Simulation summary

formula; symmetry; case; functional; remark; result
tetragonal Ti2VGe2; P4/mbm; (101) slab, slab thickness = 6.2 Å; HSE; -; electron work function 4.05 eV
monoclinic Pd4Cu3Sn2; C2/m; (100) slab, slab thickness = 8.0 Å; HSE; doubtful: it includes the strain energy of another functional's geometry; surface formation energy 1.37 J m⁻²